Relaxed structures from a DFT study of interstitial Be at the 30° Shockley partial in Si (Fd-3m)

They can include metastable forms and reference structures, such as a clean host or a free molecule. Learned potentials proposed many of the starting structures, and made any amorphous part.

The defect in the dipole's cell (BeSi576), relaxed in r2SCAN with forces of up to 0.12 eV/Å left:
577
Lattice="20.5541 -18.8822 0.9265 19.5229 18.8822 -0.7957 0 0 15.3992" pbc="T T T"
Si 11.991 9.021 -0.324
Si 27.569 9.823 -0.259
Si 16.502 5.887 -0.157
Si 25.387 6.67 -0.174
Si 25.364 9.019 -0.183
Si 14.23 9.807 -0.214
Si 14.25 12.174 -0.202
Si 16.554 3.531 -0.088
Si 23.235 3.53 -0.072
Si 23.177 5.882 -0.126
Si 18.727 6.669 -0.127
Si 18.705 9.026 -0.145
Si 20.929 9.807 -0.138
Si 20.935 12.164 -0.11
Si 23.155 12.949 -0.132
Si 16.487 12.964 -0.132
Si 16.53 15.33 -0.072
Si 23.187 15.305 -0.067
Si 21.026 2.742 -0.048
Si 18.78 16.113 -0.03
Si 12.38 -0.409 0.144
Si 18.92 -0.396 0.081
Si 14.553 0.39 0.07
Si 21.126 0.389 0.06
Si 25.765 -2.747 0.246
Si 12.421 -2.776 0.271
Si 28.089 -6.661 0.397
Si 10.286 -6.029 0.444
Si 10.281 -3.722 0.442
Si 30.335 -3.447 0.428
Si 30.325 -5.84 0.498
Si 8.048 -6.727 0.559
Si 5.872 -2.775 0.673
Si 32.596 -2.675 0.755
Si 5.948 -0.394 0.852
Si 3.784 0.409 0.944
Si 39.525 -0.4 1.058
Si 37.333 0.417 1.102
Si 32.809 -0.319 1.221
Si 4.065 2.763 1.169
Si 6.333 3.529 1.247
Si 6.378 5.893 1.322
Si 33.11 3.687 1.526
Si 33.13 6.008 1.528
Si 8.627 6.646 1.517
Si 28.708 6.709 1.614
Si 28.691 9.052 1.636
Si 10.877 9.837 1.573
Si 9.183 -0.622 1.722
Si 10.951 2.692 1.682
Si 30.922 2.887 1.687
Si 13.138 5.875 1.677
Si 26.511 5.895 1.739
Si 15.356 9.027 1.723
Si 13.177 3.513 1.762
Si 26.562 3.542 1.79
Si 19.845 5.882 1.807
Si 15.369 6.665 1.752
Si 22.063 6.664 1.799
Si 22.038 9.017 1.784
Si 17.586 9.814 1.774
Si 24.254 9.799 1.751
Si 24.251 12.148 1.775
Si 17.598 12.177 1.797
Si 19.829 12.956 1.821
Si 28.837 -0.375 1.948
Si 24.487 0.39 1.937
Si 17.686 2.742 1.859
Si 24.361 2.744 1.851
Si 19.903 3.528 1.866
Si 19.872 15.315 1.889
Si 22.101 16.107 1.879
Si 15.6 -0.397 2.043
Si 22.28 -0.397 1.975
Si 11.246 0.367 2.041
Si 17.807 0.391 2.002
Si 17.981 -16.101 2.124
Si 20.202 -15.31 2.094
Si 20.183 -3.53 2.114
Si 15.727 -2.75 2.132
Si 22.401 -2.749 2.116
Si 20.246 -12.951 2.162
Si 22.475 -12.172 2.175
Si 15.829 -12.132 2.226
Si 15.827 -9.787 2.246
Si 22.491 -9.813 2.202
Si 18.044 -9.01 2.203
Si 24.723 -9.037 2.246
Si 18.019 -6.66 2.187
Si 24.712 -6.675 2.222
Si 20.237 -5.883 2.173
Si 13.527 -3.547 2.197
Si 26.908 -3.526 2.211
Si 13.57 -5.898 2.252
Si 26.943 -5.89 2.296
Si 9.166 -2.881 2.333
Si 29.132 -2.705 2.285
Si 30.895 0.623 2.273
Si 29.202 -9.854 2.398
Si 11.384 -9.047 2.37
Si 11.372 -6.713 2.384
Si 31.45 -6.662 2.454
Si 6.94 -5.957 2.503
Si 6.957 -3.618 2.548
Si 33.693 -5.89 2.633
Si 33.732 -3.517 2.68
Si 7.251 0.364 2.702
Si 36.001 -2.759 2.797
Si 2.703 -0.405 2.857
Si 0.511 0.403 2.905
Si 36.272 -0.402 3.026
Si 34.109 0.407 3.108
Si 7.476 2.704 3.155
Si 34.208 2.781 3.359
Si 9.748 3.431 3.537
Si 9.753 5.822 3.476
Si 32.022 6.755 3.463
Si 11.993 9.025 3.524
Si 29.793 3.725 3.565
Si 29.791 6.034 3.559
Si 11.989 6.645 3.574
Si 14.229 9.815 3.633
Si 27.583 9.808 3.59
Si 14.246 12.188 3.647
Si 14.322 2.734 3.728
Si 27.657 2.771 3.724
Si 16.499 5.878 3.691
Si 23.187 5.882 3.721
Si 18.723 6.667 3.722
Si 25.397 6.674 3.673
Si 18.705 9.026 3.702
Si 25.369 9.024 3.665
Si 20.93 9.808 3.711
Si 20.94 12.167 3.735
Si 16.488 12.959 3.727
Si 23.163 12.951 3.714
Si 27.699 0.404 3.842
Si 21.034 2.744 3.799
Si 16.55 3.522 3.764
Si 23.243 3.528 3.774
Si 16.537 15.319 3.798
Si 23.206 15.309 3.776
Si 18.778 16.109 3.831
Si 18.961 -0.393 3.919
Si 25.528 -0.399 3.912
Si 21.166 0.392 3.898
Si 21.28 -16.113 4.009
Si 23.521 -15.321 4.03
Si 19.059 -2.746 4.028
Si 14.442 0.386 3.951
Si 16.889 -15.3 4.067
Si 23.578 -12.962 4.102
Si 16.922 -12.945 4.128
Si 19.141 -12.163 4.096
Si 19.149 -9.807 4.123
Si 21.373 -9.028 4.123
Si 21.353 -6.672 4.106
Si 16.904 -5.883 4.113
Si 23.578 -5.896 4.131
Si 16.851 -3.532 4.057
Si 23.527 -3.54 4.063
Si 12.414 -2.772 4.129
Si 25.747 -2.747 4.099
Si 12.228 -0.427 4.051
Si 25.819 -12.188 4.164
Si 25.845 -9.821 4.184
Si 14.714 -9.014 4.18
Si 14.694 -6.668 4.166
Si 28.092 -6.663 4.246
Si 12.504 -9.804 4.272
Si 28.085 -9.043 4.296
Si 10.241 -5.907 4.305
Si 30.33 -5.845 4.341
Si 10.222 -3.547 4.307
Si 30.343 -3.455 4.27
Si 8.045 -6.727 4.41
Si 5.911 -2.795 4.515
Si 32.626 -2.731 4.617
Si 6.122 -0.432 4.638
Si 3.912 0.39 4.746
Si 30.931 0.609 4.727
Si 32.985 -0.402 5.015
Si 39.482 -0.405 4.953
Si 37.29 0.402 5.015
Si 4.082 2.753 5.01
Si 6.345 3.517 5.082
Si 6.385 5.885 5.163
Si 33.135 3.619 5.301
Si 33.142 5.958 5.349
Si 30.938 2.861 5.388
Si 8.631 6.641 5.362
Si 10.874 9.834 5.421
Si 10.924 2.679 5.545
Si 13.129 5.864 5.528
Si 28.697 6.727 5.52
Si 28.687 9.063 5.516
Si 13.161 3.498 5.615
Si 26.544 3.55 5.645
Si 26.501 5.902 5.599
Si 15.364 6.652 5.596
Si 22.066 6.664 5.645
Si 15.358 9.013 5.562
Si 22.037 9.017 5.632
Si 17.588 9.806 5.623
Si 24.253 9.797 5.601
Si 24.246 12.146 5.628
Si 17.605 12.167 5.647
Si 28.983 -0.361 5.695
Si 17.692 2.745 5.707
Si 24.348 2.745 5.713
Si 19.909 3.529 5.714
Si 19.848 5.884 5.654
Si 19.836 12.952 5.669
Si 19.886 15.31 5.736
Si 22.115 16.106 5.722
Si 15.636 -0.398 5.849
Si 17.833 0.394 5.825
Si 24.446 0.391 5.832
Si 20.183 -15.316 5.948
Si 22.25 -0.4 5.855
Si 17.955 -16.112 5.973
Si 20.236 -12.958 6.014
Si 22.466 -12.173 6.027
Si 18.014 -6.667 6.04
Si 20.232 -5.888 6.025
Si 13.534 -3.55 6.047
Si 20.176 -3.534 5.966
Si 15.732 -2.75 5.974
Si 22.391 -2.753 5.968
Si 11.089 0.348 5.99
Si 15.827 -12.146 6.066
Si 15.824 -9.798 6.093
Si 22.487 -9.814 6.052
Si 18.04 -9.019 6.053
Si 24.721 -9.036 6.096
Si 24.714 -6.673 6.07
Si 13.575 -5.901 6.095
Si 26.948 -5.884 6.141
Si 26.915 -3.517 6.054
Si 29.15 -2.696 6.118
Si 29.201 -9.859 6.246
Si 11.384 -9.051 6.199
Si 11.376 -6.717 6.188
Si 31.442 -6.666 6.306
Si 9.138 -2.869 6.311
Si 6.934 -5.963 6.359
Si 6.939 -3.624 6.427
Si 33.688 -5.907 6.497
Si 33.726 -3.537 6.559
Si 35.987 -2.767 6.661
Si 2.765 -0.406 6.659
Si 0.57 0.398 6.724
Si 7.085 0.392 6.652
Si 36.15 -0.404 6.927
Si 9.138 -0.617 6.964
Si 33.946 0.412 7.048
Si 7.447 2.721 7.024
Si 34.164 2.774 7.21
Si 9.745 5.823 7.329
Si 32.032 6.715 7.296
Si 9.732 3.437 7.393
Si 29.854 3.544 7.387
Si 29.834 5.904 7.397
Si 11.984 6.64 7.424
Si 11.991 9.017 7.371
Si 27.569 9.821 7.448
Si 16.502 5.887 7.541
Si 25.386 6.672 7.528
Si 25.362 9.021 7.518
Si 14.236 9.786 7.473
Si 14.262 12.144 7.483
Si 27.843 0.418 7.63
Si 14.334 2.736 7.574
Si 27.664 2.764 7.561
Si 16.555 3.531 7.611
Si 23.237 3.531 7.633
Si 23.177 5.883 7.576
Si 18.727 6.669 7.572
Si 18.705 9.026 7.555
Si 20.93 9.807 7.562
Si 20.935 12.163 7.589
Si 16.493 12.95 7.574
Si 23.155 12.948 7.567
Si 16.549 15.312 7.646
Si 23.187 15.304 7.633
Si 25.633 -0.4 7.73
Si 21.027 2.742 7.655
Si 18.792 16.104 7.677
Si 12.38 -0.408 7.843
Si 18.92 -0.396 7.782
Si 14.553 0.39 7.769
Si 21.125 0.388 7.762
Si 21.283 -16.117 7.852
Si 16.86 -15.314 7.918
Si 23.525 -15.326 7.87
Si 23.579 -12.967 7.945
Si 19.131 -12.171 7.947
Si 16.842 -3.534 7.909
Si 23.527 -3.538 7.909
Si 25.751 -2.752 7.941
Si 19.051 -2.749 7.88
Si 16.909 -12.957 7.977
Si 25.822 -12.199 8.008
Si 19.145 -9.814 7.972
Si 25.842 -9.83 8.03
Si 14.707 -9.028 8.028
Si 21.369 -9.032 7.973
Si 14.682 -6.678 8.017
Si 21.353 -6.675 7.955
Si 16.894 -5.887 7.963
Si 23.579 -5.896 7.979
Si 12.421 -2.774 7.971
Si 12.495 -9.816 8.113
Si 28.081 -9.051 8.143
Si 28.082 -6.672 8.095
Si 10.282 -6.023 8.146
Si 10.28 -3.717 8.142
Si 30.315 -3.464 8.12
Si 30.317 -5.854 8.195
Si 8.047 -6.728 8.263
Si 5.872 -2.775 8.372
Si 32.585 -2.742 8.479
Si 5.948 -0.394 8.55
Si 3.783 0.407 8.641
Si 39.537 -0.41 8.773
Si 37.343 0.397 8.822
Si 4.063 2.76 8.867
Si 6.331 3.525 8.945
Si 32.817 -0.414 8.984
Si 6.374 5.888 9.021
Si 33.112 3.589 9.186
Si 33.137 5.936 9.205
Si 8.625 6.638 9.216
Si 28.712 6.702 9.328
Si 28.694 9.046 9.345
Si 10.872 9.823 9.268
Si 9.182 -0.619 9.42
Si 10.951 2.693 9.381
Si 30.908 2.848 9.354
Si 13.137 5.876 9.376
Si 26.511 5.897 9.442
Si 15.357 9.023 9.422
Si 13.176 3.514 9.461
Si 26.569 3.545 9.499
Si 19.845 5.882 9.507
Si 15.37 6.662 9.451
Si 22.062 6.665 9.5
Si 22.037 9.018 9.485
Si 17.587 9.81 9.476
Si 24.253 9.8 9.452
Si 24.251 12.149 9.475
Si 17.601 12.171 9.504
Si 19.832 12.952 9.523
Si 28.819 -0.398 9.634
Si 24.488 0.39 9.642
Si 17.684 2.745 9.56
Si 24.367 2.744 9.559
Si 19.902 3.528 9.567
Si 19.879 15.31 9.596
Si 22.106 16.105 9.582
Si 15.6 -0.397 9.743
Si 22.28 -0.399 9.679
Si 11.245 0.368 9.74
Si 17.806 0.393 9.703
Si 17.957 -16.118 9.812
Si 20.185 -15.319 9.794
Si 20.18 -3.534 9.814
Si 22.398 -2.752 9.816
Si 15.726 -2.75 9.831
Si 20.237 -12.962 9.861
Si 15.821 -12.157 9.918
Si 22.467 -12.182 9.873
Si 15.822 -9.805 9.941
Si 22.483 -9.822 9.9
Si 18.038 -9.024 9.9
Si 24.715 -9.048 9.944
Si 18.016 -6.67 9.885
Si 24.702 -6.686 9.919
Si 13.57 -5.899 9.949
Si 20.234 -5.889 9.872
Si 13.527 -3.547 9.896
Si 26.885 -3.543 9.903
Si 30.89 0.574 9.93
Si 26.932 -5.907 9.993
Si 9.165 -2.878 10.033
Si 29.104 -2.729 9.971
Si 29.196 -9.865 10.096
Si 11.385 -9.051 10.058
Si 11.372 -6.715 10.078
Si 31.44 -6.681 10.153
Si 6.939 -5.956 10.204
Si 6.957 -3.617 10.249
Si 33.705 -5.961 10.321
Si 33.75 -3.613 10.344
Si 7.25 0.365 10.4
Si 35.996 -2.776 10.505
Si 2.714 -0.408 10.559
Si 0.524 0.398 10.611
Si 36.284 -0.41 10.757
Si 34.085 0.309 10.885
Si 7.476 2.704 10.854
Si 34.205 2.768 11.088
Si 32.022 6.742 11.125
Si 9.747 3.43 11.237
Si 9.752 5.82 11.176
Si 11.991 9.022 11.225
Si 29.84 3.678 11.268
Si 29.803 5.998 11.266
Si 11.988 6.643 11.274
Si 14.23 9.804 11.335
Si 27.583 9.809 11.291
Si 14.32 2.736 11.428
Si 27.677 2.764 11.428
Si 16.496 5.882 11.394
Si 23.186 5.883 11.422
Si 18.722 6.667 11.423
Si 25.397 6.674 11.374
Si 18.704 9.024 11.404
Si 25.369 9.024 11.366
Si 20.928 9.808 11.412
Si 14.249 12.169 11.355
Si 20.94 12.166 11.438
Si 16.486 12.958 11.431
Si 23.163 12.951 11.416
Si 27.71 0.401 11.536
Si 21.034 2.744 11.5
Si 16.547 3.525 11.465
Si 23.244 3.529 11.477
Si 16.532 15.322 11.511
Si 23.209 15.308 11.479
Si 18.777 16.106 11.533
Si 18.96 -0.393 11.619
Si 25.536 -0.404 11.614
Si 21.165 0.391 11.599
Si 21.276 -16.117 11.706
Si 23.516 -15.327 11.726
Si 19.06 -2.746 11.728
Si 12.227 -0.426 11.75
Si 14.441 0.387 11.65
Si 16.9 -15.321 11.785
Si 16.912 -12.957 11.826
Si 23.571 -12.969 11.8
Si 19.136 -12.173 11.797
Si 19.144 -9.813 11.822
Si 21.369 -9.034 11.822
Si 21.35 -6.676 11.806
Si 16.905 -5.885 11.81
Si 23.577 -5.9 11.831
Si 16.851 -3.533 11.755
Si 23.525 -3.543 11.763
Si 12.414 -2.771 11.827
Si 25.747 -2.753 11.799
Si 25.811 -12.202 11.863
Si 25.831 -9.839 11.883
Si 14.716 -9.018 11.873
Si 14.694 -6.67 11.862
Si 28.063 -6.705 11.943
Si 30.268 -3.548 11.943
Si 12.507 -9.812 11.953
Si 28.067 -9.072 11.994
Si 10.241 -5.908 11.999
Si 30.293 -5.913 12.047
Si 10.222 -3.547 12.004
Si 8.045 -6.725 12.111
Si 32.543 -2.937 12.214
Si 5.913 -2.793 12.215
Si 6.127 -0.431 12.339
Si 3.919 0.39 12.447
Si 30.966 0.491 12.355
Si 39.498 -0.409 12.656
Si 37.312 0.407 12.73
Si 4.082 2.753 12.708
Si 32.987 -0.707 12.79
Be 33.04 1.486 12.756
Si 6.345 3.516 12.781
Si 6.383 5.882 12.863
Si 33.142 6.082 13.05
Si 31.005 2.811 13.105
Si 33.188 3.749 13.081
Si 8.629 6.638 13.064
Si 10.872 9.827 13.124
Si 10.923 2.679 13.246
Si 13.128 5.866 13.231
Si 28.703 6.717 13.215
Si 28.691 9.057 13.211
Si 13.16 3.499 13.316
Si 26.556 3.545 13.345
Si 26.506 5.897 13.297
Si 15.362 6.658 13.303
Si 22.065 6.664 13.345
Si 15.354 9.02 13.274
Si 22.037 9.017 13.333
Si 17.586 9.806 13.325
Si 24.253 9.797 13.3
Si 24.247 12.146 13.329
Si 17.604 12.168 13.35
Si 28.987 -0.373 13.391
Si 17.689 2.745 13.406
Si 24.356 2.745 13.41
Si 19.906 3.529 13.413
Si 19.847 5.883 13.354
Si 19.834 12.953 13.37
Si 19.885 15.312 13.438
Si 22.115 16.107 13.422
Si 15.634 -0.398 13.548
Si 17.831 0.394 13.524
Si 24.453 0.391 13.532
Si 20.194 -15.31 13.649
Si 22.255 -0.399 13.554
Si 17.971 -16.108 13.692
Si 20.239 -12.952 13.716
Si 22.469 -12.17 13.726
Si 18.019 -6.658 13.739
Si 20.237 -5.883 13.724
Si 13.534 -3.551 13.745
Si 20.18 -3.53 13.665
Si 15.732 -2.751 13.673
Si 22.396 -2.751 13.67
Si 11.089 0.348 13.69
Si 15.853 -12.12 13.769
Si 15.833 -9.778 13.791
Si 22.489 -9.81 13.752
Si 18.05 -9.007 13.753
Si 24.722 -9.035 13.796
Si 24.715 -6.67 13.771
Si 13.576 -5.902 13.792
Si 26.951 -5.886 13.841
Si 26.92 -3.516 13.755
Si 29.165 -2.712 13.817
Si 29.197 -9.864 13.947
Si 11.386 -9.056 13.886
Si 11.377 -6.721 13.879
Si 31.437 -6.679 14.012
Si 9.14 -2.871 14.01
Si 6.934 -5.96 14.058
Si 6.94 -3.622 14.127
Si 33.682 -5.915 14.196
Si 33.691 -3.537 14.231
Si 35.945 -2.737 14.345
Si 2.773 -0.406 14.36
Si 0.582 0.401 14.424
Si 7.087 0.393 14.354
Si 36.108 -0.359 14.603
Si 9.139 -0.619 14.665
Si 33.933 0.572 14.692
Si 7.448 2.722 14.725
Si 34.233 2.904 15.005
Si 9.746 5.825 15.031
Si 32.023 6.755 15.015
Si 9.733 3.438 15.094
Si 29.882 3.523 15.101
Si 29.842 5.894 15.087
Si 11.985 6.643 15.127
Si 27.861 0.415 15.338
Si 14.334 2.736 15.273
Si 27.68 2.76 15.257
Si 25.644 -0.399 15.427
Si 21.294 -16.113 15.552
Si 23.533 -15.323 15.568
Si 16.925 -15.245 15.635
Si 23.582 -12.963 15.645
Si 19.155 -12.136 15.65
Si 16.843 -3.531 15.608
Si 23.538 -3.53 15.611
Si 19.053 -2.747 15.579
Si 16.94 -12.906 15.685
Si 25.825 -12.194 15.708
Si 19.161 -9.786 15.675
Si 25.846 -9.825 15.731
Si 14.711 -9.02 15.729
Si 21.383 -9.015 15.674
Si 14.684 -6.672 15.717
Si 21.363 -6.662 15.655
Si 16.896 -5.883 15.663
Si 23.588 -5.887 15.68
Si 12.49 -9.788 15.815
Si 28.085 -9.043 15.844
